| crystal | case | theory | remark | result |
|---|---|---|---|---|
| amorphous HfO2 with 6.7 OH per nm² | ZrCl4 adsorbed on a full inhibitor layer of butanethiol (bound by BuSH + OH* → C4H9S* + H2O; 3.3 per nm²), less one molecule per cell,, 1.19 nm² cell, gas at 10 Pa | transition-state theory on rev-vdW-DF2//r²SCAN+rVV10 | not checked against measurements; one patch of a glass that a learned potential made; with estimated vibrations | log10 of the equilibrium fractional coverage by the intact molecule at 250 °C, ignoring reactions -0.7 |
| amorphous SiO2 surface with an OH density of 4.1 nm⁻² | MoCl5 adsorbed on a full inhibitor layer of octylphosphonic acid (bound by OctPO3H2 + OH* → PC8H18O3* + H2O; 4.1 per nm²), less one molecule per cell,, supercell area 1.45 nm², p_gas = 10 Pa | transition-state theory on optB88-vdW//r²SCAN+rVV10 | not checked against measurements; one patch of a glass that a learned potential made; the reference layer relaxed to a lower form; the slab has a lower form; with estimated vibrations | log10 of the equilibrium fractional coverage by the intact molecule at 400 °C, ignoring reactions -6.6 |
| clean TiN(100) surface | Mo(CO)6 adsorbed on a full inhibitor layer of methanesulfonic acid (bound by MeSO3H → CH3SO3* + ½ H2; 5.6 per nm²), less one molecule per cell,, slab cell with a surface area of 1.78 nm² | transition-state theory on rev-vdW-DF2//r²SCAN+rVV10 | not checked against measurements; with estimated vibrations | Arrhenius desorption activation energy of the intact molecule at 250 °C 0.56 eV; log10 of the first-order rate constant for molecular desorption in s⁻¹ at 150 °C 9.8; log10 of the first-order rate constant for molecular desorption in s⁻¹ at 250 °C 11.1; log10 of the first-order rate constant for molecular desorption in s⁻¹ at 350 °C 11.9 |
| bare Ru(0001) | bis(cyclopentadienyl)dimethylhafnium adsorbed on a full inhibitor layer of bis(dimethylamino)dimethylsilane (bound by SiMe2(NMe2)2 → SiC6H17N2* + ½ H2; 1.9 per nm²), 1.57 nm² cell | optB88-vdW//r²SCAN+rVV10 | not checked against measurements | molecular adsorption energy (negative if bound) -0.81 eV |
| bare W(110) | reaction [C4H9N]H* + HfCl4 → [C4H9N]HfCl3* + HCl at a full inhibitor layer of butylamine (bound by BuNH2 → C4H10N* + ½ H2; 6.1 per nm²), 1.48 nm² cell, gas at 10 Pa | transition-state theory on r²SCAN+rVV10 | not checked against measurements; from a constrained structure, not a true saddle; with estimated vibrations | log10(A / s⁻¹) for the reaction from the adsorbed state at 250 °C 11.3 |
| bare Cu(111) | reaction C4H11O3Si* + H2 → Si(nBu)(OH)3 + H* at a full inhibitor layer of butyltrihydroxysilane (bound by Si(nBu)(OH)3 → SiC4H11O3* + ½ H2; 5.4 per nm²), 1.48 nm² cell | optB88-vdW//r²SCAN+rVV10 | r2SCAN+rVV10 missed its lab check on layers' densities and losses; other bonds change too; the reference surface relaxed to a lower form | net reaction energy with reactants and products at infinite separation 1.96 eV; product desorption energy 1.45 eV |
| amorphous Al2O3 surface with an OH density of 7.2 nm⁻² | reaction C11H19O2* + H2 → Hthd + H* at a full inhibitor layer of 2,2,6,6-tetramethyl-3,5-heptanedione (enol) (bound by Hthd + OH* → C11H19O2* + H2O; 1.8 per nm²), slab cell with a surface area of 1.11 nm² | ωB97M-V//r²SCAN+rVV10 | r2SCAN+rVV10 missed its lab check on layers' densities and losses; one patch of a glass that a learned potential made; the slab has a lower form | ΔE_rxn (separated reactants → adsorbed products) 1.84 eV; net reaction energy with reactants and products at infinite separation 2.69 eV; product desorption energy 0.85 eV |